Calculations on rutile GeO2 (P42/mnm) with Zr on 2.08% of the Ge sites (7.5×10²⁰ cm⁻³) (periodic array of neutral dopants, at the undoped r2SCAN lattice, no spin-orbit coupling) with LAK on r²SCAN geometries (remark: not checked against measurements) yield a zone-folding-corrected conduction-band group velocity relative to the undoped band's, at the Fermi level that one electron per dopant would give of 0.98, a spectral weight of the unfolded conduction band at the level corresponding to one electron per dopant of 96 %, a Zr character of the CB (at E<sub>F</sub> for 1 e⁻ per dopant) of 0.3 % and a conduction-band character from the original atom on the dopant site before substitution, at the one-electron-per-dopant Fermi level of 1.2 %.

Calculations on hexagonal WSe<sub>2</sub> (2H, P63/mmc) with 6.25% O occupancy of the Se site (2.0×10²¹ O atoms/cm³) (bulk layered host at its undoped r2SCAN+rVV10 lattice constants, regularly spaced neutral dopants, without spin-orbit effects) with r²SCAN on r²SCAN+rVV10 geometries (remark: not checked against measurements) yield a zone-folding-corrected conduction-band group velocity relative to the undoped band's, at the Fermi level that one electron per dopant would give of 0.81, a spectral weight of the unfolded conduction band at the level corresponding to one electron per dopant of 72 %, an O character of the CB (at E<sub>F</sub> for 1 e⁻ per dopant) of 2.0 % and a conduction-band character from the original atom on the dopant site before substitution, at the one-electron-per-dopant Fermi level of 2.3 %.

With r²SCAN, we obtain for heavily carbon-doped GaP (F-43m, 1.5×10²¹ dopant atoms/cm³ on 6.25% of the phosphorus sites) (neutral dopants arranged periodically, fixed undoped r2SCAN cell, without spin-orbit interaction) (remark: not checked against measurements) a doped-to-undoped band velocity ratio at the Fermi surface, corrected for supercell band folding of 0.96, a spectral weight of the unfolded band at the Fermi surface of 98 %, a C band character at E<sub>F</sub> of 3.8 % and a replaced-atom character of the undoped band at the Fermi surface of 4.5 %.

With LAK on r²SCAN geometries, we obtain for hexagonal InN (P63mc) in which Ge substitutes for 2.78% of the In (dopant concentration 8.9×10²⁰ cm⁻³) (neutral dopants arranged periodically, fixed undoped r2SCAN cell, without spin-orbit interaction) (remark: not checked against measurements) a doped-to-undoped band velocity ratio at the Fermi surface, corrected for supercell band folding of 1, a spectral weight of the unfolded band at the Fermi surface of 97 %, a Ge band character at E<sub>F</sub> of 1.1 % and a replaced-atom character of the undoped band at the Fermi surface of 1.1 %.

Calculations on GaAlAs2 (P-4m2) with Se on 1.56% of the As sites (3.4×10²⁰ cm⁻³) (ordered alloy, periodic array of neutral dopants, at the undoped r2SCAN lattice, no spin-orbit coupling) with LAK on r²SCAN geometries (remark: not checked against measurements) yield a doped-to-undoped band velocity ratio at the Fermi surface, corrected for supercell band folding of 0.99, a spectral weight of the unfolded band at the Fermi surface of 91 %, a Se band character at E<sub>F</sub> of 2.7 % and a replaced-atom character of the undoped band at the Fermi surface of 0.6 %.

With HSE06 on r²SCAN+rVV10 geometries, we obtain for 2H-MoSe2 (P63/mmc) with Te on 6.25% of the Se sites (2.0×10²¹ cm⁻³) (bulk layered crystal, periodic array of neutral dopants, at the undoped r2SCAN+rVV10 lattice, no spin-orbit coupling) (remark: not checked against measurements) a zone-folding-corrected conduction-band group velocity relative to the undoped band's, at the Fermi level that one electron per dopant would give of 1.01, a spectral weight of the unfolded conduction band at the level corresponding to one electron per dopant of 97 %, a Te character of the CB (at E<sub>F</sub> for 1 e⁻ per dopant) of 2.0 % and a conduction-band character from the original atom on the dopant site before substitution, at the one-electron-per-dopant Fermi level of 1.0 %.

Calculations on Zn2SnO4 (P4122) with Ce on 25% of the Sn sites (3.1×10²¹ cm⁻³) (periodic array of neutral dopants, at the undoped r2SCAN lattice, no spin-orbit coupling) with r²SCAN (remark: not checked against measurements) yield a zone-folding-corrected conduction-band group velocity relative to the undoped band's, at the Fermi level that one electron per dopant would give of 1.06, a spectral weight of the unfolded conduction band at the level corresponding to one electron per dopant of 81 %, a Ce character of the CB (at E<sub>F</sub> for 1 e⁻ per dopant) of 2.5 % and a conduction-band character from the original atom on the dopant site before substitution, at the one-electron-per-dopant Fermi level of 5.5 %.

With TASK on r²SCAN geometries, we obtain for heavily carbon-doped AlP (F-43m, 1.5×10²¹ dopant atoms/cm³ on 6.25% of the aluminum sites) (neutral dopants arranged periodically, fixed undoped r2SCAN cell, without spin-orbit interaction) (remark: not checked against measurements) a zone-folding-corrected conduction-band group velocity relative to the undoped band's, at the Fermi level that one electron per dopant would give of 0.80, a spectral weight of the unfolded conduction band at the level corresponding to one electron per dopant of 64 %, a C character of the CB (at E<sub>F</sub> for 1 e⁻ per dopant) of 15 % and a conduction-band character from the original atom on the dopant site before substitution, at the one-electron-per-dopant Fermi level of 3.4 %.

Calculations on cadmium-doped GaAlAs<sub>2</sub> (P-4m2) containing 6.8×10²⁰ cm⁻³ of substitutional Cd_Al (6.25% of that sublattice) (ordered-alloy model without spin-orbit coupling, periodic arrangement of neutral dopant atoms, undoped bulk r2SCAN cell dimensions) with TASK on r²SCAN geometries (remark: not checked against measurements) yield a doped-to-undoped band velocity ratio at the Fermi surface, corrected for supercell band folding of 0.94, a spectral weight of the unfolded band at the Fermi surface of 80 %, a Cd band character at E<sub>F</sub> of 4.9 % and a replaced-atom character of the undoped band at the Fermi surface of 0.5 %.

With TASK on r²SCAN geometries, we obtain for 4H-SiC (P63mc) with In on 0.781% of the C sites (3.8×10²⁰ cm⁻³) (periodic array of neutral dopants, site beside 4 Si (hexagonal), at the undoped r2SCAN lattice, site symmetry 3m, no spin-orbit coupling) (remark: not checked against measurements; another form is close in energy, and other methods may prefer it) a v<sub>VB</sub>/v<sub>VB</sub>,0 after unfolding, at the one-hole-per-dopant energy of 0.97, a retained spectral weight of the unfolded valence band at the energy corresponding to one hole per dopant of 84 %, a valence-band weight on In at the depth one hole per dopant would empty the band to of 0.2 % and a valence-band character on the replaced host atom in the undoped crystal at the one-hole-per-dopant Fermi level of 0.6 %.

With LAK on r²SCAN geometries, we obtain for α-Ga<sub>2</sub>O<sub>3</sub> (R-3c) doped with Cl on 1.04% of the O sites (6.5×10²⁰ cm⁻³) (neutral dopants arranged periodically, fixed undoped r2SCAN cell, without spin-orbit interaction) (remark: not checked against measurements) a doped-to-undoped band velocity ratio at the Fermi surface, corrected for supercell band folding of 1, a spectral weight of the unfolded band at the Fermi surface of 99 %, a Cl band character at E<sub>F</sub> of 0.5 % and a replaced-atom character of the undoped band at the Fermi surface of 0.5 %.

With r²SCAN, we obtain for GaP (F-43m) with Cd on 3.12% of the Ga sites (7.7×10²⁰ cm⁻³) (periodic array of neutral dopants, at the undoped r2SCAN lattice, no spin-orbit coupling) (remark: not checked against measurements) a doped-to-undoped band velocity ratio at the Fermi surface, corrected for supercell band folding of 0.96, a spectral weight of the unfolded band at the Fermi surface of 83 %, a Cd band character at E<sub>F</sub> of 4.5 % and a replaced-atom character of the undoped band at the Fermi surface of 0.8 %.

With TASK on r²SCAN geometries, we obtain for Ce-doped rutile GeO<sub>2</sub> (P42/mnm) with 2.08% of the Ge sites substituted (7.5×10²⁰ cm⁻³) (periodic array of neutral dopants, undoped r2SCAN lattice, site symmetry mmm, no SOC) (remark: not checked against measurements; another form is close in energy, and other methods may prefer it) a zone-folding-corrected conduction-band group velocity relative to the undoped band's, at the Fermi level that one electron per dopant would give of 0.98, a spectral weight of the unfolded conduction band at the level corresponding to one electron per dopant of 92 %, a Ce character of the CB (at E<sub>F</sub> for 1 e⁻ per dopant) of 1.0 % and a conduction-band character from the original atom on the dopant site before substitution, at the one-electron-per-dopant Fermi level of 1.2 %.

Calculations on lead-doped 4H-SiC (P6_3mc) containing 3.0×10²¹ cm⁻³ of substitutional Pb_Si (6.25% of that sublattice) (periodic supercell, dopant charge state q = 0, h site next to 4 C, undoped r2SCAN cell parameters, site point group 3m, SOC not included) with HSE06 on r²SCAN geometries (remark: not checked against measurements; another form is close in energy, and other methods may prefer it) yield a zone-folding-corrected conduction-band group velocity relative to the undoped band's, at the Fermi level that one electron per dopant would give of 0.95, a spectral weight of the unfolded conduction band at the level corresponding to one electron per dopant of 89 %, a Pb character of the CB (at E<sub>F</sub> for 1 e⁻ per dopant) of 3.5 % and a conduction-band character from the original atom on the dopant site before substitution, at the one-electron-per-dopant Fermi level of 4.5 %.

With HSE06 on r²SCAN geometries, we obtain for wurtzite CdSe (P6₃mc) with an Br-for-Se substitution of 6.25%, 1.1×10²¹ per cm³ (without spin-orbit coupling, r2SCAN+rVV10 cell size and shape kept as before doping, periodically spaced neutral dopants) (remark: not checked against measurements) a doped-to-undoped band velocity ratio at the Fermi surface, corrected for supercell band folding of 1.01, a spectral weight of the unfolded band at the Fermi surface of 96 %, a Br band character at E<sub>F</sub> of 3.8 % and a replaced-atom character of the undoped band at the Fermi surface of 3.4 %.

With r²SCAN, we obtain for Ge:Be (Fd-3m, 3.12 at.% substitutional, N_Be = 1.4×10²¹ cm⁻³) (neutral dopants in a periodic supercell, undoped r2SCAN lattice parameters, without SOC, CBM taken at L) (remark: not checked against measurements) a doped-to-undoped band velocity ratio at the Fermi surface, corrected for supercell band folding of 0.99, a spectral weight of the unfolded band at the Fermi surface of 88 %, a Be band character at E<sub>F</sub> of 2.7 % and a replaced-atom character of the undoped band at the Fermi surface of 3.1 %.

With HSE06 on r²SCAN geometries, we obtain for CdTe (F-43m) with Na on 6.25% of the Cd sites (9.0×10²⁰ cm⁻³) (periodic array of neutral dopants, at the undoped r2SCAN+rVV10 lattice, no spin-orbit coupling) (remark: not checked against measurements) a doped-to-undoped band velocity ratio at the Fermi surface, corrected for supercell band folding of 0.91, a spectral weight of the unfolded band at the Fermi surface of 90 %, a Na band character at E<sub>F</sub> of 0.2 % and a replaced-atom character of the undoped band at the Fermi surface of 1.0 %.

Calculations on α-Ga2O3 (R-3c) with Al on 1.56% of the Ga sites (6.5×10²⁰ cm⁻³) (periodic array of neutral dopants, at the undoped r2SCAN lattice, no spin-orbit coupling) with TASK on r²SCAN geometries (remark: not checked against measurements) yield a zone-folding-corrected conduction-band group velocity relative to the undoped band's, at the Fermi level that one electron per dopant would give of 0.99, a spectral weight of the unfolded conduction band at the level corresponding to one electron per dopant of 100 %, an Al character of the CB (at E<sub>F</sub> for 1 e⁻ per dopant) of 0.2 % and a conduction-band character from the original atom on the dopant site before substitution, at the one-electron-per-dopant Fermi level of 0.9 %.

Calculations on Pmc2₁ MgZnO<sub>2</sub> with an W-for-Mg substitution level of 3.12% (6.6×10²⁰ cm⁻³) (ordered alloy, neutral dopants (periodic supercell), pristine r2SCAN lattice, site symmetry C<sub>s</sub>, spin-orbit coupling excluded) with r²SCAN (remark: not checked against measurements; another form is close in energy, and other methods may prefer it) yield a doped-to-undoped band velocity ratio at the Fermi surface, corrected for supercell band folding of 0.92, a spectral weight of the unfolded band at the Fermi surface of 85 %, a W band character at E<sub>F</sub> of 7.4 % and a replaced-atom character of the undoped band at the Fermi surface of 0.3 %.

Calculations on beryllium-doped Si<sub>3</sub>Ge (P-4m2) containing 7.5×10²⁰ cm⁻³ of substitutional Be_Ge (6.25% of that sublattice) (ordered-alloy model without spin-orbit coupling, periodic arrangement of neutral dopant atoms, undoped bulk r2SCAN cell dimensions) with TASK on r²SCAN geometries (remark: not checked against measurements) yield a doped-to-undoped band velocity ratio at the Fermi surface, corrected for supercell band folding of 0.98, a spectral weight of the unfolded band at the Fermi surface of 84 %, a Be band character at E<sub>F</sub> of 5.2 % and a replaced-atom character of the undoped band at the Fermi surface of 2.1 %.

With TASK on r²SCAN geometries, we obtain for MgZnO<sub>2</sub>:In (space group Pmc2₁) with In substituting 12.5% of Mg, [In_Mg] = 2.6×10²¹ cm⁻³ (ordered-alloy model without spin-orbit coupling, periodic arrangement of neutral dopant atoms, undoped bulk r2SCAN cell dimensions) (remark: not checked against measurements; the mass is rough, as the band is strongly mixed) a doped-to-undoped band velocity ratio at the Fermi surface, corrected for supercell band folding of 0.86.

Calculations on bulk GaAs (F-43m) in which 1.56% of the gallium sites are occupied by thallium (impurity density 3.4×10²⁰ cm⁻³) (periodic array of neutral dopants, at the undoped r2SCAN lattice, no spin-orbit coupling) with LAK on r²SCAN geometries (remark: not checked against measurements) yield a zone-folding-corrected conduction-band group velocity relative to the undoped band's, at the Fermi level that one electron per dopant would give of 0.99, a spectral weight of the unfolded conduction band at the level corresponding to one electron per dopant of 99 %, a Tl character of the CB (at E<sub>F</sub> for 1 e⁻ per dopant) of 2.2 % and a conduction-band character from the original atom on the dopant site before substitution, at the one-electron-per-dopant Fermi level of 0.9 %.

With LAK on r²SCAN geometries, we obtain for GaAlAs<sub>2</sub> (P-4m2) at a substitutional Zn doping level of 1.4×10²¹/cm³ (12.5% of Al positions) (ordered-alloy model without spin-orbit coupling, periodic arrangement of neutral dopant atoms, undoped bulk r2SCAN cell dimensions) (remark: not checked against measurements) a doped-to-undoped band velocity ratio at the Fermi surface, corrected for supercell band folding of 1.01, a spectral weight of the unfolded band at the Fermi surface of 79 %, a Zn band character at E<sub>F</sub> of 5.7 % and a replaced-atom character of the undoped band at the Fermi surface of 1.1 %.

With r²SCAN, we obtain for anatase TiO2 (I41/amd) with Ge on 3.12% of the Ti sites (9.1×10²⁰ cm⁻³) (periodic array of neutral dopants, at the undoped r2SCAN lattice, no spin-orbit coupling) (remark: not checked against measurements) a zone-folding-corrected conduction-band group velocity relative to the undoped band's, at the Fermi level that one electron per dopant would give of 0.97, a spectral weight of the unfolded conduction band at the level corresponding to one electron per dopant of 92 %, a Ge character of the CB (at E<sub>F</sub> for 1 e⁻ per dopant) of 0.0 % and a conduction-band character from the original atom on the dopant site before substitution, at the one-electron-per-dopant Fermi level of 3.0 %.

Calculations on MgZnO2 (Pmc21) with Zr on 6.25% of the Zn sites (1.3×10²¹ cm⁻³) (ordered alloy, periodic array of neutral dopants, at the undoped r2SCAN lattice, no spin-orbit coupling) with TASK on r²SCAN geometries (remark: not checked against measurements) yield a zone-folding-corrected conduction-band group velocity relative to the undoped band's, at the Fermi level that one electron per dopant would give of 0.91, a spectral weight of the unfolded conduction band at the level corresponding to one electron per dopant of 69 %, a Zr character of the CB (at E<sub>F</sub> for 1 e⁻ per dopant) of 3.2 % and a conduction-band character from the original atom on the dopant site before substitution, at the one-electron-per-dopant Fermi level of 2.1 %.

Calculations on Pmc2₁ MgZnO<sub>2</sub> with an Ge-for-Mg substitution level of 3.12% (6.6×10²⁰ cm⁻³) (ordered-alloy model without spin-orbit coupling, periodic arrangement of neutral dopant atoms, undoped bulk r2SCAN cell dimensions) with r²SCAN (remark: not checked against measurements) yield a zone-folding-corrected conduction-band group velocity relative to the undoped band's, at the Fermi level that one electron per dopant would give of 0.93, a spectral weight of the unfolded conduction band at the level corresponding to one electron per dopant of 88 %, a Ge character of the CB (at E<sub>F</sub> for 1 e⁻ per dopant) of 2.5 % and a conduction-band character from the original atom on the dopant site before substitution, at the one-electron-per-dopant Fermi level of 0.3 %.

With LAK on r²SCAN geometries, we obtain for Te-doped InGaZnO<sub>4</sub> (R3m, 11.1% of In sites substituted, 1.4×10²¹ cm⁻³) (crystalline, Ga and Zn in distinct layers, ordered neutral dopants, lattice constants fixed at pristine r2SCAN values, dopant site symmetry m, SOC neglected) (remark: not checked against measurements; another form is close in energy, and other methods may prefer it) a doped-to-undoped band velocity ratio at the Fermi surface, corrected for supercell band folding of 0.90, a spectral weight of the unfolded band at the Fermi surface of 86 %, a Te band character at E<sub>F</sub> of 4.4 % and a replaced-atom character of the undoped band at the Fermi surface of 2.9 %.

Calculations on heavily bromine-doped ZnSe (F-43m, 1.4×10²¹ dopant atoms/cm³ on 6.25% of the selenium sites) (neutral dopants arranged periodically, fixed undoped r2SCAN cell, without spin-orbit interaction) with r²SCAN (remark: not checked against measurements) yield a doped-to-undoped band velocity ratio at the Fermi surface, corrected for supercell band folding of 0.99, a spectral weight of the unfolded band at the Fermi surface of 96 %, a Br band character at E<sub>F</sub> of 3.3 % and a replaced-atom character of the undoped band at the Fermi surface of 2.7 %.

Calculations on N-site-doped AlN (P63mc, [O]/([O]+[N]) = 6.25%, N_O = 3.0×10²¹ cm⁻³) (neutral dopants arranged periodically, fixed undoped r2SCAN cell, without spin-orbit interaction) with TASK on r²SCAN geometries (remark: not checked against measurements; its carriers are neither clearly free nor bound) yield a zone-folding-corrected conduction-band group velocity relative to the undoped band's, at the Fermi level that one electron per dopant would give of 0.98, a spectral weight of the unfolded conduction band at the level corresponding to one electron per dopant of 88 %, an O character of the CB (at E<sub>F</sub> for 1 e⁻ per dopant) of 4.9 % and a conduction-band character from the original atom on the dopant site before substitution, at the one-electron-per-dopant Fermi level of 1.2 %.

Calculations on germanium-doped α-Ga<sub>2</sub>O<sub>3</sub> (R-3c), 6.25% Ga-site substitution, 2.6×10²¹ cm⁻³ (neutral dopants arranged periodically, fixed undoped r2SCAN cell, without spin-orbit interaction) with LAK on r²SCAN geometries (remark: not checked against measurements) yield a doped-to-undoped band velocity ratio at the Fermi surface, corrected for supercell band folding of 1, a spectral weight of the unfolded band at the Fermi surface of 86 %, a Ge band character at E<sub>F</sub> of 14 % and a replaced-atom character of the undoped band at the Fermi surface of 3.3 %.

With TASK on r²SCAN geometries, we obtain for InP (F-43m) with Hg on 1.56% of the In sites (3.1×10²⁰ cm⁻³) (periodic array of neutral dopants, at the undoped r2SCAN+rVV10 lattice, no spin-orbit coupling) (remark: not checked against measurements) a doped-to-undoped band velocity ratio at the Fermi surface, corrected for supercell band folding of 0.93, a spectral weight of the unfolded band at the Fermi surface of 83 %, a Hg band character at E<sub>F</sub> of 4.3 % and a replaced-atom character of the undoped band at the Fermi surface of 0.4 %.

Calculations on heavily magnesium-doped BAs (F-43m, 2.3×10²¹ dopant atoms/cm³ on 6.25% of the boron sites) (neutral dopants arranged periodically, fixed undoped r2SCAN cell, without spin-orbit interaction) with r²SCAN (remark: not checked against measurements; the mass is rough, as the band is strongly mixed) yield a doped-to-undoped band velocity ratio at the Fermi surface, corrected for supercell band folding of 0.87.